[PBEsol] CGe3 in R-3m (remark: without LO-TO splitting): maximum zone-center phonon frequency (no LO-TO splitting) = 636 cm-1
[SOGGA] silver gallium telluride in P2_1/c, (010) facet, film 8.2 angstroms in thickness (remark: doubtful: it includes the strain energy of another functional's geometry): γ_surf = 0.26 J/m²
[PBEsol] SrRhGe3 in I4mm, (100) surface, 6.6 Å film: γ_surf = 0.99 J/m²
[HSE06] magnesium orthogermanate in Pbam, (010) facet, film 4.5 angstroms in thickness: computed VBM–CBM gap = 4.47 eV [observed: Mg2GeO4 (spinel, Fd-3m): optical gap 5.1 eV (film, spectroscopic ellipsometry)]
[PET-OMat-S (machine-learned potential)] AlCuSSe in Cc, P-for-S substitution (P_S), 1/10 substitution: ΔE_sub = 1.22 eV
[r2SCAN] AlGa4InP6 in C2, Sn-for-In substitution (Sn_In), 1/4 substitution: unit-cell parameter a = 5.540 angstrom, unit-cell parameter c = 5.536 angstrom
[PBEsol+DMFT] Ti5C4O in Immm: computed VBM–CBM gap = 0.00 eV
[MS-B86bl] Ge2Zn2Zr in Cmcm (remark: doubtful: it includes the strain energy of another functional's geometry): formation enthalpy = -0.39 eV/atom
[PBEsol] RhPt3 in Pm-3m, Pd substituting for Pt, 3.7% Pd: mean density of states in a window of roughly ±0.4 eV centred on EF = 1.579 states/eV per atom
[mBEEF] W3P2N in P-62c: mean density of states in a window of roughly ±0.4 eV centred on EF = 0.473 states/eV per atom
[r²SCAN+SOC] STa2 in P4/nmm, free-standing 2D crystal, 1 ML: mean density of states in a window of roughly ±0.2 eV centred on EF = 0.593 states/eV per atom
[vdW-DF3-opt1] IrMo4RuW2 in Pmmm: formation enthalpy = -0.01 eV/atom
[PBEsol] Ag2AuIn in Fm-3m: volume per atom = 17.8 Å^3/atom
[rVV10] PS4V in C2/m: computed VBM–CBM gap = 0.00 eV
[PBEsol] PdCu4 in C2/m (remark: doubtful: it relaxed to a cell whose proportions differ from the given one's by over 8%): mean density of states in a window of roughly ±0.2 eV centred on EF = 0.323 states/eV per atom, Voigt–Reuss–Hill shear modulus = 55.10 GPa, isotropic Young's modulus in the Voigt–Reuss–Hill (VRH) scheme = 149.7 GPa, elastic constant C11 = 235.9 GPa, elastic constant C12 = 135.2 GPa, elastic constant C13 = 157.1 GPa
[HSE06] double perovskite Ca2FeO6Os in P2_1/c, (010) facet, film 11.0 angstroms in thickness (remark: doubtful): electron affinity (EA) = 4.25 eV
[r2SCAN] Al3Co4Ta in I4/mmm: magnetic moment = 0.28 μ_B/atom
[PBEsol] AgCu5O2 in Cm: formation enthalpy = -0.17 eV/atom
[r2SCAN] CoPd3 in I4/mmm, Pt substituting for Pd (site 2 of 2), 1 in 24: maximum spin magnetic moment on a single atom = 2.339 μ_B
[MS-B86bl] distrontium iridium tetroxide in I4/mmm: magnetic moment = 0.10 μ_B/atom [observed: Sr2IrO4 (I41/acd): saturation moment per atom 0.0071 μB (polycrystal, 5 K, weak ferromagnet, moment at 70 kOe, vibrating sample magnetometer)]
[r²SCAN+SOC] Au3LaSr in Cmcm, (110) facet, film 7.9 angstroms in thickness (remark: doubtful: it includes the strain energy of another functional's geometry): γ_surf = 0.90 J/m²
[HSE06] GeSi13C2 in Cm: mean density of states in a window of roughly ±0.4 eV centred on EF = 0.044 states/eV per atom
[LDA] BaMg2O3 in Immm, (100) facet, film 7.1 angstroms in thickness (remark: doubtful: it includes the strain energy of another functional's geometry): γ_surf = 1.40 J/m²
[r2SCAN] BaCu2O2 in I4_1/amd, Cd-for-Cu substitution (Cd_Cu), 1/12 substitution: cell spin magnetic moment = 1 μ_B, maximum spin magnetic moment on a single atom = 0.125 μ_B
[HSE06] MgCd2ZnTe3S in Cm: mass density = 4.965 g/cm³, avg. NN distance rNN = 2.571 angstrom, unit-cell parameter a = 8.830 angstrom, b = 8.854 angstrom, unit-cell parameter c = 6.240 angstrom, conventional unit-cell parameter β = 90.60 degrees
[PBEsol] AlHg4Rb2ScTe8 in P222: me* = 0.28 m0
[HSE06] Al2In6O8Pt in Fm-3m: volume per atom = 14.4 Å^3/atom
[r2SCAN] Cd2Te3Zn in Cc, (010) facet, film 20.2 angstroms in thickness: VBM depth below vacuum = 5.49 eV
[r2SCAN] CoS3V in P2_1/m, neutral vanadium antisite on the Co site, cell size N_atoms = 30 (remark: doubtful): mean density of states in a window of roughly ±0.4 eV centred on EF = 0.402 states/eV per atom, spin polarization near EF = 39.25 %, cell spin magnetic moment = 8.006 μ_B, maximum spin magnetic moment on a single atom = 1.690 μ_B
[MACE-MPA-0 (machine-learned potential)] TiAg2Ga in P4/mmm: volume per atom = 17.2 Å^3/atom
[r²SCAN+D3(BJ)] PtS8Sn2Ti in P-3m1: computed largest energy gap near the Fermi level = 0.590 eV, computed energy gap between occupied and unoccupied states = 0.590 eV
[PBEsol+DMFT] MnFe2Al in I4/mmm, Ga substituting for Al, 1 in 8: largest screened d-shell local moment in the paramagnetic phase = 2.349 μ_B, largest equal-time local magnetic moment of any d shell = 2.804 μ_B